DFT results

hexagonal BN, beryllium dopant on a boron site adjacent to a boron-site vacancy, at the measured lattice, charge -1, spin 1/2, about C1 symmetry, nucleus: Be with 3 N at 1.58 to 1.75 Å, part of the defect, 2.77 Å from the atom with the most spin | PBEsol on HSE06 geometries | isotropic ⁹Be HFCC a_iso -0.22 MHz | ⁹Be anisotropic hyperfine parameter b (A∥ = a + 2b) -0.41 MHz | CQ(⁹Be) 1.92 MHz | net unpaired spin inside the atomic Voronoi polyhedron 0.003 electrons
beta-Ga₂O₃ [C2/m, #12], beryllium dopant on a gallium site adjacent to an oxygen-site vacancy, charge 0, spin 1/2, on the Ga site with 4 O at a mean 1.84 Å and the O site with 3 Ga at a mean 1.91 Å, about Cs symmetry, nucleus: Be with 3 O at 1.56 to 1.59 Å, part of the defect, 3.9 Å from the atom with the most spin | PBEsol on HSE06 geometries (remark: this charge is never the stable one) | isotropic ⁹Be HFCC a_iso -0.45 MHz | ⁹Be anisotropic hyperfine parameter b (A∥ = a + 2b) -0.25 MHz | CQ(⁹Be) 2.00 MHz | net unpaired spin inside the atomic Voronoi polyhedron 0.028 electrons